Computed values

Stillinger-Weber (force field) run on HgCd4Se2Te3 (R3m) finished: Hill shear modulus = 21.74 GPa, Hill Young's modulus EH = 56.43 GPa, elastic constant C11 = 77.60 GPa, elastic constant C12 = 31.82 GPa, elastic constant C13 = 29.49 GPa, elastic constant C33 = 81.36 GPa
DFT (PBEsol) run on ScVO4 (No. 13) finished: conduction-band effective mass = 3.00 m_e
DD-RSH-CAM run on InGa2Al3N6 (No. 156) finished: calculated band gap = 3.06 eV
DFT (LDA) run on Al2S2Se (C2/m) finished: hole conductivity effective mass (directional harmonic mean) = 0.611 m_e